Calculated properties

Within r²SCAN, an In atom (bonded to 6 O; 3.73 Å from the defect) at an O vacancy holding one H (charge +1; as H on metal; the missing O was bonded to 4 In; nearest metals In at 2.1 Å, In at 2.2 Å, In at 2.6 Å, In at 2.6 Å and In at 3.7 Å) in amorphous In-Ga-Zn-O (In:Ga:Zn = 3:1:1) (remark: such values missed their lab check, which had only other elements; a learned potential made the glass) is found to have a quadrupole coupling constant C_Q of ¹¹⁵In of 160 MHz and an EFG tensor asymmetry of 0.87.
Within HSE06 on r²SCAN+rVV10 geometries, CuGaP₂Se₆ (monolayer, CuInP₂S₆-type) (upward dipole, relaxed starting from a polar structure) (remark: not checked against measurements; another form is lower than the polar one) is found to have a K-point valence band edge referenced to the upper vacuum level of -6.006 eV and a zone-center conduction-band minimum (CBM) measured from the upper-surface vacuum level of -4.121 eV.
the gas-phase ligand exchange GeH4 + Al(C2H5)3 → GeH3CH2CH3 + AlH(C2H5)2 was studied in PW6B95-D3(BJ)//ωB97X-D3(BJ) (remark: not checked against measurements), where its activation enthalpy at 298 K relative to the separated reactants on the singlet surface equals 91.1 kJ/mol.
Within GGA-PBEsol, Fe(C) in 4H-silicon carbide (4H polytype, quasi-cubic (k) C site, q = +1, 1 unpaired electron, Fe relaxed off-site into an interstitial-plus-vacancy-like configuration) (remark: from a small supercell, whose images affect the defect strongly) is found to have a Fe–Si distance (4th nearest Si among the neighbors of Fe and of its original site) of 2.90 Å and a stretching constant k(Fe–Si) for the 4th nearest Si among atoms neighboring Fe or its starting site of -2.4 eV/Å².
The band of the bend of OH bonded to two Zr (the 2nd highest in wavenumber of 3 such; 4 modes per cell) at the reacting site before the step O-H* + HfCl4 → O-HfCl3* + HCl on hydroxylated monoclinic ZrO2(001), with 7.5 bridging OH per nm² (1.1 nm² cell) was studied in r²SCAN+rVV10 (remark: not checked against measurements), where its per-cell infrared absorption intensity for light polarized normal to the surface equals 49 km/mol.
a bilayer of GaSe-type Ga2SSe (Se-Ga-Ga-S from the bottom) on PtSe2 in AbC AccA stacking (stacking listed bottom to top, anions in uppercase, layers strained to a common in-plane lattice constant) was studied in LDA (remark: not checked against measurements), where its interlayer spacing d (between the facing atomic planes) equals 2.933 Å, its electrostatic potential difference (vacuum above minus vacuum below) equals 64.1 mV, its interlayer shear mode (SM) frequency for rigid layers equals 17.0 cm^-1 and its rigid-layer breathing mode frequency equals 26.5 cm^-1.
A Ga atom (bonded to 4 O at 1.84 to 1.91 Å) in amorphous In-Ga-Zn oxide (In:Ga:Zn = 10:1:1) (defect-free, quenched sample 7) was studied in HSE06 on r²SCAN geometries (remark: such values missed their lab check; a learned potential made the glass; the sign means little, as η is near 1), where its ⁷¹Ga quadrupolar coupling constant C_Q equals -13.4 MHz.
Within r²SCAN, an In atom (bonded to 5 O and 1 H; to 5 O without the defect; 1.94 Å from the defect) at an O vacancy holding one H (charge -1; as H on metal; the missing O was bonded to 2 Ga; nearest metals Ga at 1.4 Å, Ga at 1.7 Å, Ga at 2.6 Å, In at 2.9 Å and In at 3.5 Å) in a-InGaO (In:Ga = 1:2) (remark: such values missed their lab check, which had only other elements; a learned potential made the glass; metals trap two of the electrons, and in HSE06 such forms are almost never as stable as charge +1) is found to have a quadrupole coupling constant C_Q of ¹¹⁵In of -208 MHz and an EFG tensor asymmetry of 0.79.
Caᵢ in silicon (M_tot = 0 μ_B at q = +2, M_tot = 1 μ_B at q = +1) was studied in r²SCAN (remark: depends on the cell's size; from an extrapolated curve; such values missed their lab check), where its relaxation energy in charge state +1, from the equilibrium geometry of charge state +2 equals 0.01 eV and its Huang–Rhys factor S for relaxation in charge state +1 from the geometry of charge state +2 equals 0.48.
Within r²SCAN on r²SCAN+rVV10 geometries, an N atom (bonded to 2 C and Si, and to In of the surface) of intact adsorbed SiMe3(NMe2) on C-type (bixbyite) In₂O₃(111) without adsorbates (0.56 nm⁻² coverage) is found to have a ground-state QTAIM charge of N of -1.44 e, a Bader atomic charge q(N) in the core-hole final state, hole charge counted of -1.30 e and a Bader electrons gained by the adsorbate upon core-hole creation (overestimates the charge transfer) of 0.19.
gaseous CrO2H(NMe2)⁺ (doublet, rearranged, cation of: (dimethylamido)hydridodioxochromium) was studied in ωB97X-D3(BJ), where its stockholder (Hirshfeld) charge on Cr equals 0.86 e, its minimum Hirshfeld atomic charge q(O) equals -0.32 e, its most positive stockholder (Hirshfeld) charge of any O atom equals -0.23 e, its unpaired spin population on chromium from Hirshfeld analysis equals 1.92, its minimum Hirshfeld spin population on any O atom equals -0.17 and its maximum Hirshfeld spin population on a single O atom equals 0.02.
Within r²SCAN, an O atom (bonded to 4 In; to 3 In and 1 Ga without the defect; 3.07 Å from the defect) at an O vacancy with one H 2.3 Å away (charge -1; as H on metal; the missing O was bonded to 4 In; the metals nearest to the vacant site are Ga at 1.6 Å, In at 2.2 Å, In at 2.3 Å, In at 2.6 Å and In at 3.7 Å) in a-InGaO (In:Ga = 3:1) (remark: such values missed their lab check; a learned potential made the glass; it may ionize in a larger cell; metals trap two of the electrons, and in HSE06 such forms are almost never as stable as charge +1; the sign means little, as η is near 1) is found to have a ¹⁷O NMR quadrupolar coupling parameter C_Q of -2.93 MHz and an EFG tensor asymmetry of 0.99.
the short-circuited Ir/o-Hf₀.₅Zr₀.₅O₂/Ir heterostructure (polar Pca2_1 phase, all layers (111)-oriented) (6 cation planes thick, ordered alloy, fcc Ir strained to fit the film, abrupt single-domain model, polarization counted from cubic fluorite, with 1/2 O removed and 1/2 F added for each outermost cation at its top interface, at the top electrode) was studied in r²SCAN+rVV10 (remark: this method missed its lab check; includes any change in the interface's bonding), where its electron barrier with polarization pointing away from the electrode minus that with it pointing toward the electrode equals -0.23 eV and its effective charge-screening length l_eff equals -0.030 Å.
Within a mean-field microkinetic model on rev-vdW-DF2 (worse than guessing on published processes), ABC-type thermal ALD of Mo on Mo(110) (A = Mo(CO)₆, B = CH₃CH₂I, C = H₂) (doses: 10 Pa for 2 s then 100 Pa for 10 s then 100 Pa for 10 s, with 5 s purges) (remark: this model missed its lab check; the model has no sink for the precursor's carbon, so any that stays limits growth; saturation is unsure, as dense layers rebuild the surface; unlimited, CVD-like growth from an endless supply of gas, with solid C favoured) is found to have a net Mo GPC at 200 °C of 10 atoms/nm² and a net Mo GPC at 400 °C of 7000 atoms/nm².
Ni(La) in A-lanthanum oxide (total spin moment of 2 μB in the -1 charge state and 1 μB in the -2 charge state, with a metastable structure in the -1 charge state) was studied in r²SCAN (remark: it has rearranged away from the named sites), where its offset ΔQ of the potential energy curve minima for charge states -1 and -2 equals 3.42 amu^½ Å and its maximum ionic displacement between the -1 and -2 charge states equals 0.32 Å.
F on O's site next to S on O's site in monoclinic HfO2 (P21/c) (charge 0, spin 1/2, on the O site with 3 Hf at a mean 2.08 Å and the O site with 3 Hf at a mean 2.08 Å, about C1 symmetry, nucleus: Hf with 7 O at 2.04 to 2.27 Å, 5.61 Å from the atom with the most spin) was studied in DD-PBE0 on HSE06 geometries (remark: this charge is never the stable one), where its spin-up minus spin-down electron count in the atom's Voronoi cell equals 0.005 electrons.